According to LDA, a S-on-O substitution (S_O) in InCu₆O₈ (I4/mmm, No. 139) (1 in 16) (remark: doubtful: it includes the strain energy of another functional's geometry) has an energy of substitution of 2.6 eV. According to PBEsol, a Ga-on-Si substitution (Ga_Si) (site 3 of 3) in Ta₃Ti₃Si₄ (C2, No. 5) (1 in 12) has a density of states within about 0.4 eV of the Fermi energy of 0.397 states/eV per atom. At the HSE06 level, Hf substituting for Lu in LaLuO3 (Pnma) (1 in 8) shows a theoretical largest gap near E_F of 4.982 eV, a theoretical highest occupied to lowest unoccupied eigenvalue gap of 1.094 eV, a net spin magnetisation per cell of 1 μB and a largest on-site spin moment of 0.272 μB. When undoped LaLuO3 (perovskite, Pnma) is measured, the optical gap is 5.6 eV. At the r2SCAN level, the (110) surface of Heusler TiNi2Ga (Fm-3m) (6.2 Å film) shows a density of states within about 0.2 eV of the Fermi energy of 0.603 states/eV per atom.